{"formula": "BaSn3", "sg": "P63/mmc", "case": "(0001) surface, 10.8 Å film", "xc": "DFT (PBEsol)", "surface energy σ [J/m²]": 0.42}
{"formula": "AgAl", "sg": "P4/nmm", "case": "(1 0 0) face, 5.7 Å film", "xc": "PET-OMAD-S (machine-learned potential)", "surface energy σ [J/m²]": 1.14}